First-principles data

| Compound | Space group | Theory | Result |
|---|---|---|---|
| IrPdSr₃O₆ | C2/c | r²SCAN | electron DOS mass m_de 14 m₀; N_C (300 K) 1.3e+21 per cm³; CB1–CB2 separation within the CBM spin channel 0.67 eV; m_h* 2.9 m₀; density-of-states mass m_d* for holes 3.2 m₀; N_v at 300 K 1.4e+20 per cm³ |
| Na6PuO6 | R-3 | r²SCAN | electron DOS mass m_de 17 m₀; N_C (300 K) 1.8e+21 per cm³; CB1–CB2 separation within the CBM spin channel 0.00 eV; E_CBM(opposite spin) − E_CBM 0.63 eV; density-of-states mass m_d* for holes 19 m₀; N_v at 300 K 2.1e+21 per cm³ |
| BaFeCr2O8 | P-1 | r2SCAN+U | electron DOS mass m_de 13 m₀; N_C (300 K) 1.2e+21 per cm³; CB1–CB2 separation within the CBM spin channel 0.00 eV; m_h* 19 m₀; density-of-states mass m_d* for holes 14 m₀; N_v at 300 K 1.3e+21 per cm³ |
| AlLiCs₂Sb₂ | Ibam | r2SCAN+rVV10 | electron DOS mass m_de 0.65 m₀; N_C (300 K) 1.3e+19 per cm³; energy separation to the next conduction band 0.55 eV; m_h* 1.3 m₀; density-of-states mass m_d* for holes 2.5 m₀; N_v at 300 K 1e+20 per cm³ |
| Mo₂SrBa₃O₉ | P3̄m1 | r2SCAN+U | electron DOS mass m_de 2.1 m₀; N_C (300 K) 7.4e+19 per cm³; CB1–CB2 separation within the CBM spin channel 0.00 eV; m_h* 5.8 m₀; density-of-states mass m_d* for holes 12 m₀; N_v at 300 K 1e+21 per cm³ |
| Ag₂H₂P₂O₇ | Fddd | r²SCAN | electron DOS mass m_de 0.50 m₀; N_C (300 K) 9e+18 per cm³; energy separation to the next conduction band 0.67 eV; m_h* 6.3 m₀; density-of-states mass m_d* for holes 8.4 m₀; N_v at 300 K 6.1e+20 per cm³ |
| Cs2LiPS4 | Fddd | r2SCAN+rVV10 | electron DOS mass m_de 0.94 m₀; N_C (300 K) 2.3e+19 per cm³; energy separation to the next conduction band 0.21 eV; m_h* 2.6 m₀; density-of-states mass m_d* for holes 3.4 m₀; N_v at 300 K 1.6e+20 per cm³ |
| SnCa₃Te₄ | Cmmm | r2SCAN+rVV10 | electron DOS mass m_de 0.67 m₀; N_C (300 K) 1.4e+19 per cm³; energy separation to the next conduction band 0.01 eV; m_h* 1.2 m₀; density-of-states mass m_d* for holes 3.6 m₀; N_v at 300 K 1.7e+20 per cm³ |
| AgCoS2 | R3m | r²SCAN | electron DOS mass m_de 1.6 m₀; N_C (300 K) 5e+19 per cm³; energy separation to the next conduction band 1.28 eV; m_h* 2.2 m₀; density-of-states mass m_d* for holes 6.3 m₀; N_v at 300 K 4e+20 per cm³ |
| BeCe₂S₄ | P2₁/m | r²SCAN | electron DOS mass m_de 0.65 m₀; N_C (300 K) 1.3e+19 per cm³; CB1–CB2 separation within the CBM spin channel 0.33 eV; density-of-states mass m_d* for holes 18 m₀; N_v at 300 K 2e+21 per cm³; separation of the two highest valence bands in the VBM spin channel 0.01 eV |
| HfPuBa₂N₄ | P4mm | r²SCAN | electron DOS mass m_de 1.3 m₀; N_C (300 K) 3.7e+19 per cm³; CB1–CB2 separation within the CBM spin channel 0.29 eV; E_CBM(opposite spin) − E_CBM 0.62 eV; m_h* 4.8 m₀; density-of-states mass m_d* for holes 4.6 m₀ |
| rubidium phosphide | P6₃/mmc | r2SCAN+rVV10 | electron DOS mass m_de 0.17 m₀; N_C (300 K) 1.7e+18 per cm³; energy separation to the next conduction band 2.12 eV; m_h* 2.5 m₀; density-of-states mass m_d* for holes 5.1 m₀; N_v at 300 K 2.9e+20 per cm³ |
| TiK₃F₆ | P1̄ | r2SCAN+U | electron DOS mass m_de 23 m₀; N_C (300 K) 2.8e+21 per cm³; CB1–CB2 separation within the CBM spin channel 0.00 eV; E_CBM(opposite spin) − E_CBM 0.64 eV; density-of-states mass m_d* for holes 22 m₀; N_v at 300 K 2.7e+21 per cm³ |
| Fr₂NaCmF₆ | Fm3̄m | r²SCAN | electron DOS mass m_de 26 m₀; N_C (300 K) 3.3e+21 per cm³; CB1–CB2 separation within the CBM spin channel 0.28 eV; E_CBM(opposite spin) − E_CBM 0.11 eV; density-of-states mass m_d* for holes 34 m₀; N_v at 300 K 5.1e+21 per cm³ |
| Sn₂Ni₂BaO₇ | I4/mmm | r2SCAN+U | electron DOS mass m_de 0.31 m₀; N_C (300 K) 4.3e+18 per cm³; CB1–CB2 separation within the CBM spin channel 1.88 eV; m_h* 2.5 m₀; density-of-states mass m_d* for holes 5.0 m₀; N_v at 300 K 2.8e+20 per cm³ |
| UAuNaS₃ | Cmcm | r²SCAN | electron DOS mass m_de 4.1 m₀; N_C (300 K) 2.1e+20 per cm³; CB1–CB2 separation within the CBM spin channel 0.05 eV; m_h* 25 m₀; density-of-states mass m_d* for holes 14 m₀; N_v at 300 K 1.3e+21 per cm³ |